- monoclinic MoCu3O6 [C2/c, #15]: r2SCAN mass per unit volume 5.62 g/cc, ΔE vs. competing phases 87 meV atom⁻¹, crystal binding energy relative to isolated atoms 4.65 eV per atom
- monoclinic GaBa2O3 [Pc, #7]: r2SCAN magnetic moment 0.00 μB/atom
- orthorhombic MnYTe3 [Pnma, #62]: r²SCAN+rVV10 V/N 26.6 Å³ per atom
- hexagonal NiFeGe [P6_3/mmc, #194]: r2SCAN shear elastic modulus 52 GPa, Young's modulus 142 GPa
- tetragonal RhV (100) [P4/mmm, #123]: r2SCAN work function Φ 4.06 eV
- monoclinic AlYSr2O5 [P2_1, #4]: r2SCAN calculated band gap 4.04 eV
- monoclinic OsSnNa2O6 [P2_1/c, #14]: r2SCAN mass per unit volume 6.60 g/cc, ΔE vs. competing phases 63 meV atom⁻¹, crystal binding energy relative to isolated atoms 4.63 eV per atom
- cubic SnGaNa [F-43m, #216]: r²SCAN+rVV10 enthalpy of formation -0.21 eV per atom
- Ir2CoGa [Fm-3m]: r2SCAN maximum local magnetic moment 2.08 Bohr magnetons, J_s 0.58 T, Fermi-level spin polarization magnitude 64 %, energy gain of the FM state over the most stable alternative spin configuration 57 meV per magnetic atom
- CoGaNbO6 [Pnc2]: r²SCAN+U V/N 10.1 Å³ per atom
- orthorhombic AlZnGeN3 [Pna2_1, #33]: r2SCAN V/N 11.0 Å³ per atom
- tetragonal In2GeTe (110) [I-42d, #122]: r²SCAN+rVV10 IP 4.82 eV
- triclinic CoBiYS5 [P-1, #2]: r²SCAN+rVV10 (remark: the magnetic order is undecided) maximum local magnetic moment 1.00 Bohr magnetons, J_s 0.07 T, Fermi-level spin polarization magnitude 99 %, energy gain of the FM state over the most stable alternative spin configuration 0.0 meV per magnetic atom
- hexagonal Pd3CoSr4As4 [P6_3/mmc, #194], double counting: fixed, bands: r2scan, kelvin: 600: r²SCAN+DMFT at 600 K with a fixed double counting spectral weight on magnetic ions normalised to the total at the poorer edge of the DMFT energy gap, assigned 0 if there is no gap or a broad band sets it 0.00 %
- SnNbO3F [Cc]: HSE06 V/N 14.9 Å³ per atom
- tetragonal CsAsTe [I-4, #82]: r²SCAN+rVV10 K_0 9 GPa
- trigonal Ta2ON2 [P31m, #157]: r2SCAN mass per unit volume 11.81 g/cc, ΔE vs. competing phases 92 meV atom⁻¹, crystal binding energy relative to isolated atoms 7.43 eV per atom
- Mn2TiSi [P4/mmm]: OFR2 magnetic moment 0.49 μB/atom
- rhombohedral Ga2PtSiS6 [R-3m, #166]: r²SCAN+rVV10 magnetic moment 0.00 μB/atom
- tetragonal Co3C2 [P4/mbm, #127]: r2SCAN magnetic moment 0.98 μB/atom
- monoclinic Bi3S5 [C2/m, #12]: r²SCAN+rVV10 mass per unit volume 6.70 g/cc, ΔE vs. competing phases 23 meV atom⁻¹, crystal binding energy relative to isolated atoms 3.28 eV per atom
- orthorhombic Sn4FeLa2 [Amm2, #38]: r2SCAN shear elastic modulus 35 GPa, Young's modulus 88 GPa
- triclinic Sn2Cu3O5 [P1, #1]: HSE06+D3 calculated band gap 1.62 eV
- MgNiAl5 [Cmc21]: r2SCAN V/N 15.5 Å³ per atom